crystal	symmetry	case	functional	remark	result
Ge(110), with one H on each top Ge atom	-	etch step (*Ge)(*GeH)GeI2 + HI(g) → (*Ge)GeI3 + *GeH2 (HI breaking the Ge-Ge chain bond; once the site has reacted with 1 HI), 1.36 nm² cell	r2SCAN+rVV10	other bonds change too; the saddle covers only a later part of the step	outward dipole moment of the cell at the TS relative to the unreacted surface -0.57 e Å; Hirshfeld charge of the reacting I in the TS -0.14 e; Hirshfeld charge of the reacting H in the TS -0.04 e
O-deficient, Ba-doped monoclinic Hf0.5Zr0.5O2 (P21/c), 6.25% of cation sites holding Ba and 3.12% of O sites empty for charge neutrality	-	film constrained in plane to the (001) net of the polar phase, biaxially strained by 0%, own lowest-energy orientation, alloy modeled by one Hf15Zr15Ba2O62 SQS	r2SCAN+rVV10	-	density 7.906 g/cm3; effective polar-mode frequency 333 cm⁻¹
beta-Ga2O3	C2/m	Ti on Ga's site next to interstitial H, charge +1, spin 1/2, on the Ga site with 6 O at a mean 2.00 Å, about C1 symmetry, nucleus: O with 2 Ga at 1.83 to 1.93 Å and 1 Ti at 1.99 Å, 1.99 Å from the atom with the most spin	r2SCAN on HSE06 geometries	in a test radical the isotropic part was over 25% off the all-electron value	isotropic hyperfine parameter a for ¹⁷O 1.57 MHz; ¹⁷O dipolar hyperfine coupling T (A∥ = a_iso + 2T) -2.39 MHz
MoN	Pnma, no. 62	vacancy-assisted Pd migration, replacing molybdenum, paired with a molybdenum vacancy, with b < c < a	PBEsol on r2SCAN geometries	not checked against measurements; the perfect host can distort, which makes this less sure; a structure wasn't relaxed in its final electronic state	impurity–vacancy binding energy (positive if attractive) 0.24 eV
ZB InP	-	interstitial Ga diffusion, path: the lowest for long-range travel, charge +1	r2SCAN	this method missed its lab check	Em(ΔV/V0 = -1.5%, hydrostatic strain) 1.116 eV; Em(ΔV/V0 = +1.5%, hydrostatic strain) 1.081 eV; migration energy at -2% biaxial strain in the (001) plane for the most favorable orientation 1.110 eV; migration energy at +2% biaxial strain in the (001) plane for the most favorable orientation 1.069 eV; migration energy at -1% strain under uniaxial stress along [110], most favorable orientation 1.071 eV; migration energy at +1% strain under uniaxial stress along [110], most favorable orientation 1.059 eV
additional Ir atom in BPSG containing three B and two P atoms for every 14 Si atoms	-	charge state q = +2, electron chemical potential at midgap, average over the cells' most stable sites	HSE06 on r2SCAN geometries	not checked against measurements; the glass is a bond-switching model	solution energy relative to a free Ir atom -0.31 eV
HfZrO4	Pc	Al on Zr's site next to C on O's site, polar orthorhombic phase, Hf and Zr in alternate (001) planes, charge 0, spin 1/2, on the O site with 1 Hf and 2 Zr at a mean 2.11 Å, about C1 symmetry, nucleus: Hf with 7 O at 2.09 to 2.24 Å, 3.11 Å from the atom with the most spin	r2SCAN on HSE06 geometries	the isotropic part lacks core polarization	Hf-177 isotropic HFCC 21.9 MHz; axial part (A∥ − A_iso)/2 of the ¹⁷⁷Hf hyperfine tensor 1.15 MHz
the reactant complex of the gas-phase protolysis V(N(CH3)2)4 + HCOOH → V(N(CH3)2)3(HCOO) + HN(CH3)2	-	doublet	ωB97M-V//ωB97X-D3(BJ)	not checked against measurements	enthalpy relative to the separated reactants at 298 K -40.6 kJ mol⁻¹